First-principles data

bare TiN(100) surface versus an amorphous SiO2 surface with 4.1 OH per nm², initial uptake of (2,4-dimethylpentadienyl)(ethylcyclopentadienyl)ruthenium after the inhibitor bis(dimethylamino)dimethylsilane (100 Pa; a full layer wherever it stays), gas-phase precursor at a pressure of 10 Pa
functional: transition-state theory on r2SCAN+rVV10 (no better than guessing on published processes)
remark: this method missed its lab check on sticking probabilities; first steps on ideal surfaces, not a film's selectivity; one patch of a glass that a learned potential made; the limits are for a further step that takes 1 s or no time; the slab has a lower form; this approach missed its lab check on selectivity; uptake on SiO2 is rough; uptake on TiN(100) may be too low
lower limit of log10 of the uptake rate on TiN(100) over that on SiO2 (350 °C): 4.0
upper limit of log10 of the uptake rate on TiN(100) over that on SiO2 (350 °C): 7.8